Compound & Case & Method & Remark & Minimum As(molecule)–Si(surface) distance [Å] \\
\hline
buckled-dimer p(2×2) phase of the clean Si0.5Ge0.5 (100) face & AsH3 adsorbed, cell footprint 1.22 nm² & r2SCAN+rVV10 & one random arrangement of the alloy & 2.42 \\